Calculated properties

Compound  Symmetry  System  experimental value  Theory  Remark  Conduction-band effective mass [mₑ]
wurtz-stannite Cu2MgSe4Si  -  -3% uniaxial strain along [100]  -  LDA  -  0.11
MgO6Sn5  Cm  -  -  PBE+D3(BJ)  -  0.31
SrCaAsI  Pmm2  -  -  optB88-vdW  -  0.27
Sn3Ge3N8  R3  -  -  PBEsol  -  0.13
CaO6PbTi2  P4/mmm  -  -  r2SCAN  doubtful  0.67
GeC3O8  C2  +2% uniaxial strain along [100]  -  mBJ  -  1.05
O8TiZr3  Pmmm  -  -  PBEsol  doubtful  1.58
CdZnBr4  -  sheet  -  PBEsol+D3(BJ)  doubtful  0.46
ClCuFH  R3m  +1% biaxial strain in the (0001) plane  -  PBE+D3(BJ)  -  0.36
CrMoO6  P2_1/m  -2.25% biaxial strain in the (001) plane  -  rev-vdW-DF2  -  1.26
AlBN2  P-6m2  at 0.5 GPa  -  PBE+D3(BJ)  -  0.72
As3Ga4P  Amm2  -  GaP0.25As0.75 (alloy, F-43m): electron mass 0.15 m_e (5.7e+18 carriers per cm³, 300 K, n-type, reflectivity and Faraday rotation)  PBEsol+SOC  -  0.03